Computed values

| formula | space group | case | functional | remark | result |
|---|---|---|---|---|---|
| ZrGa2 | I41/amd | - | r²SCAN | −0.53 eV on another face | hydrogen adsorption energy calculated with the r²SCAN functional -0.07 eV |
| CuMo3Te4(100) | P-1 | slab: large | r²SCAN | - | hydrogen adsorption energy calculated with the r²SCAN functional 0.45 eV; sulfur adsorption energy calculated with the r²SCAN functional 0.20 eV; r²SCAN adsorption energy difference ΔE_H* − ΔE_S* 0.26 eV |
| rock-salt LaO | Fm-3m | (100) surface | r²SCAN | - | hydrogen adsorption energy calculated with the r²SCAN functional -0.41 eV; ΔE_ads(NH2) at the r²SCAN level -1.27 eV; r2SCAN adsorption energy of H relative to that of NH2 0.86 eV |
| HfTi3S6(11-23) | R-3 | slab: large | r²SCAN | - | hydrogen adsorption energy calculated with the r²SCAN functional 0.13 eV |
| HfSiAs(001) | P4/nmm | slab: large | r²SCAN | - | hydrogen adsorption energy calculated with the r²SCAN functional -0.42 eV |
| ScAsTe(100) | P213 | slab: large | r²SCAN | - | hydrogen adsorption energy calculated with the r²SCAN functional 0.44 eV; ΔE_ads(CO) at the r²SCAN level -0.72 eV; r2SCAN adsorption energy of H relative to that of CO 1.16 eV |
| CuRu2O6(10-10) | P321 | - | r²SCAN | - | hydrogen adsorption energy calculated with the r²SCAN functional -1.19 eV; ΔE_ads(OOH) at the r²SCAN level 3.32 eV; r2SCAN adsorption energy of H relative to that of OOH -4.51 eV |
| PtIn | P63/mmc | (10-10) surface, slab: large | r²SCAN | - | hydrogen adsorption energy calculated with the r²SCAN functional -0.40 eV; sulfur adsorption energy calculated with the r²SCAN functional -0.11 eV; r²SCAN adsorption energy difference ΔE_H* − ΔE_S* -0.29 eV |
| Cu5PdSe4(001) | P-4 | slab: large | r²SCAN | - | hydrogen adsorption energy calculated with the r²SCAN functional 0.27 eV; ΔE_ads(CO) at the r²SCAN level -0.96 eV; r2SCAN adsorption energy of H relative to that of CO 1.23 eV |
| MgCrB4(112) | Immm | slab: large | r²SCAN | - | hydrogen adsorption energy calculated with the r²SCAN functional -0.97 eV; nitrogen adsorption energy calculated with the r²SCAN functional -0.83 eV; r²SCAN adsorption energy difference ΔE_H* − ΔE_N* -0.15 eV |
| PdAuBi3(001) | Pm | slab: large | r²SCAN | - | hydrogen adsorption energy calculated with the r²SCAN functional 0.27 eV; ΔE_ads(CO) at the r²SCAN level -0.67 eV; r2SCAN adsorption energy of H relative to that of CO 0.94 eV |
| NiIn2 | Fddd | slab: large | r²SCAN | - | hydrogen adsorption energy calculated with the r²SCAN functional -0.17 eV |
| NiAs-type PtPb(10-10) | - | slab: large | r²SCAN | - | hydrogen adsorption energy calculated with the r²SCAN functional -0.38 eV; sulfur adsorption energy calculated with the r²SCAN functional -0.47 eV; r²SCAN adsorption energy difference ΔE_H* − ΔE_S* 0.09 eV |
| CuAsTe(100) | P21/m | - | r²SCAN | - | hydrogen adsorption energy calculated with the r²SCAN functional 0.72 eV |
| α-MoSi2(110) | I4/mmm | slab: large | r²SCAN | - | hydrogen adsorption energy calculated with the r²SCAN functional -0.16 eV; sulfur adsorption energy calculated with the r²SCAN functional -1.98 eV; r²SCAN adsorption energy difference ΔE_H* − ΔE_S* 1.82 eV |
| tau-Ni21Sn2B6(111) | - | slab: large | r²SCAN | - | hydrogen adsorption energy calculated with the r²SCAN functional -0.78 eV; ΔE_ads(CH3) at the r²SCAN level 0.13 eV; r2SCAN adsorption energy of H relative to that of CH3 -0.91 eV |